Calculated properties

When YPtAs-type BaPtAs in P6$_{3}$/mmc, #194 is calculated with r²SCAN+rVV10, the density is 8.80 g/cm³, the energy above competing phases is 26 meV/atom, the cohesive energy is 4.93 eV/atom and the states at Fermi level is 0.56 per eV per atom. When CaVSiO5 in P21/c is calculated with DFT-r2SCAN, the density is 3.66 g/cm³, the energy above competing phases is -6 meV/atom and the cohesive energy is 6.26 eV/atom. When K$_{2}$TaO$_{3}$F in I4mm, #107 is calculated with DFT-r2SCAN, the density is 5.07 g/cm³, the energy above competing phases is 4 meV/atom and the cohesive energy is 5.65 eV/atom. When CaCo3Ni2 in P6/mmm is calculated with DFT-r2SCAN, the density is 6.71 g/cm³, the energy above competing phases is 100 meV/atom, the cohesive energy is 4.22 eV/atom and the states at Fermi level is 0.73 per eV per atom. When K$_{2}$CoI$_{3}$Br in P2$_{1}$, #4 is calculated with r²SCAN+U, the density is 3.09 g/cm³ and the energy above competing phases is 16 meV/atom. We ran r²SCAN+U+rVV10 on Co$_{2}$(PO$_{4}$)F in I4$_{1}$/amd, #141 and found that its density is 4.26 g/cm³ and its energy above competing phases is 14 meV/atom. When Sn2TeS6 in P-31m is calculated with r²SCAN+rVV10, the density is 4.32 g/cm³, the energy above competing phases is 38 meV/atom and the cohesive energy is 3.41 eV/atom. We ran DFT-PBE on orthorhombic NaBrO₄ in #63 and found that its density is 2.85 g/cm³, its energy above competing phases is 237 meV/atom and its cohesive energy is 2.78 eV/atom. When MnGa2S4 (α, C2/c) is measured, the density is 3.6 g/cm³ (X-ray density). When manganese thiogallate (MnGa$_{2}$S$_{4}$) in I-4, #82 is calculated with DFT-r2SCAN, the density is 3.50 g/cm³, the energy above competing phases is -17 meV/atom and the cohesive energy is 3.88 eV/atom. When SnP$_{6}$S in Cm, #8 is calculated with optB86b-vdW, the density is 3.39 g/cm³, the energy above competing phases is 92 meV/atom and the states at Fermi level is 0.12 per eV per atom. We ran DFT-r2SCAN on ThAsSe in P2$_{1}$/c, #14 and found that its density is 8.69 g/cm³, its energy above competing phases is 7 meV/atom and its states at Fermi level is 0.208 per eV per atom. When Ra$_{3}$Fe$_{4}$MoO$_{12}$ in C2, #5 is calculated with r²SCAN+U, the density is 5.62 g/cm³ and the energy above competing phases is 19 meV/atom. We ran r²SCAN+D4 on IrSeI in P6$_{3}$mc, #186 and found that its density is 8.85 g/cm³ and its energy above competing phases is 116 meV/atom. When LaCmO$_{3}$ in P3m1, #156 is calculated with DFT-r2SCAN, the density is 9.17 g/cm³, the energy above competing phases is 5 meV/atom and the cohesive energy is 6.83 eV/atom. As measured, CaCl2·6H2O (P321) has a density of 1.71 g/cm³ (antarcticite, specific gravity). We ran r²SCAN+D3 on antarcticite (CaCl$_{2}$·6H$_{2}$O) and found that its density is 1.79 g/cm³ and its energy above competing phases is -2 meV/atom. We ran DFT-r2SCAN on KNaAg$_{2}$(CO$_{3}$)$_{2}$ in Cm, #8 and found that its density is 4.05 g/cm³ and its cohesive energy is 4.69 eV/atom. We ran r²SCAN+U+rVV10 on K2CoO3 in Cmcm and found that its density is 2.91 g/cm³. We ran DFT-r2SCAN on TlCaF5 in P4/nbm and found that its density is 6.68 g/cm³ and its cohesive energy is 4.14 eV/atom. When LuMg2NbN4 in C2/c is calculated with DFT-r2SCAN, the density is 6.86 g/cm³, the energy above competing phases is 58 meV/atom and the cohesive energy is 5.56 eV/atom. We ran r²SCAN+rVV10 on Rb5I3BrCl in R3m and found that its density is 3.50 g/cm³, its energy above competing phases is 10 meV/atom and its cohesive energy is 3.00 eV/atom. We ran DFT-PBEsol on LiMgPdSn-type TiFeCoAl and found that its density is 6.66 g/cm³. We ran r²SCAN+U+rVV10 on NbV2Cl7 in C2/m and found that its density is 3.24 g/cm³. We ran r²SCAN+rVV10 on Sr$_{2}$AsI$_{2}$ in C2/m, #12 and found that its density is 4.54 g/cm³, its energy above competing phases is 25 meV/atom and its cohesive energy is 3.64 eV/atom. When CsK$_{2}$CdI$_{5}$ in I4/mcm, #140 is calculated with r²SCAN+rVV10, the density is 4.23 g/cm³, the energy above competing phases is 6 meV/atom and the cohesive energy is 2.64 eV/atom. When Th2Mn12P7 in P-6 is calculated with DFT-r2SCAN, the density is 7.29 g/cm³, the cohesive energy is 4.25 eV/atom and the states at Fermi level is 0.44 per eV per atom. When Rb$_{5}$Fe$_{3}$Cl$_{12}$ in P1, #1 is calculated with r²SCAN+U+rVV10, the density is 2.88 g/cm³. We ran r²SCAN+rVV10 on RbLiMn$_{2}$P$_{2}$ in P4mm, #99 and found that its density is 3.38 g/cm³, its energy above competing phases is 34 meV/atom and its cohesive energy is 3.42 eV/atom. When Nb$_{5}$Rh$_{3}$N in P6$_{3}$/mcm, #193 is calculated with DFT-r2SCAN, the density is 9.61 g/cm³, the energy above competing phases is 46 meV/atom, the cohesive energy is 6.53 eV/atom and the states at Fermi level is 1.01 per eV per atom. When Ba$_{2}$FeAuO$_{6}$ in Fm-3m, #225 is calculated with r²SCAN+U, the density is 7.86 g/cm³ and the energy above competing phases is 84 meV/atom. We ran DFT-r2SCAN on LiScTiO$_{4}$ in Pmc2$_{1}$, #26 and found that its density is 3.63 g/cm³, its energy above competing phases is 43 meV/atom and its cohesive energy is 6.36 eV/atom. When Zr$_{7}$Ge$_{2}$As$_{2}$Te$_{6}$ in R-3m, #166 is calculated with DFT-PBE, the density is 6.35 g/cm³, the energy above competing phases is 25 meV/atom, the cohesive energy is 5.12 eV/atom and the states at Fermi level is 0.36 per eV per atom. We ran DFT-PBE on AgAuCl4 in C2/c and found that its density is 4.13 g/cm³, its energy above competing phases is -46 meV/atom and its cohesive energy is 2.31 eV/atom.